| Crystal | System | Theory | Remark | Si 2p3/2 BE (vs. E$_{vac}$ of the adsorbate-free surface, one-point calibration to experiment) [eV] | ΔE$_{B}$(Si 2p3/2) relative to the substrate line [eV] | Initial-state component of the Si 2p3/2 binding energy shift with respect to the substrate line [eV] | Si 2p3/2 core-level shift from the substrate line (final-state part only) [eV] |
|---|---|---|---|---|---|---|---|
| α-cristobalite SiO2(101) with 4.9 single silanols per nm² | Si atom (in a molecule with no bond to the surface; bonded to O and 3 C) of intact adsorbed SiMe3(OMe), coverage 0.61 per nm² | r2SCAN ΔSCF on r2SCAN+rVV10 geometries | its lab check passed, but had no case like this | 106.49 | -2.15 | -1.87 | -0.28 |
| H-covered Si(100)-p(2×1) with all dimers doubly occupied (one H per dimer Si) | Si atom (in Cl2HSi; bonded to H and 2 Cl, and to Si of the surface) of the adsorbed product of the step Si-H* + SiHCl3 → Si-SiHCl2* + HCl, coverage 0.85 per nm² | r2SCAN ΔSCF on r2SCAN+rVV10 geometries | its lab check passed, but had no case like this; the product may have lower forms | 106.40 | 2.56 | 1.52 | 1.04 |